Simulation summary

At the DFT (r2SCAN) level, AgAlO2 (space group P63/mmc) (+1% uniaxial strain along [0001]) shows a low-frequency dielectric constant of 10.2.
According to DFT (PBEsol), Y2In2AlN5 (space group R-3m) has a low-frequency dielectric constant of 37.2.
At the DFT (PBEsol) level, ordered In0.5Al0.5BN2 (space group Pm) shows a low-frequency dielectric constant of 14.1.
According to DFT (r2SCAN), Ta2O5 (space group Cmmm) (+1.5% shear deformation between [001] and [100]) (remark: doubtful: two programs disagree under PBEsol) has a low-frequency dielectric constant of 255.6. In the lab, unstrained Ta2O5 (phase not stated) shows a static permittivity of 26.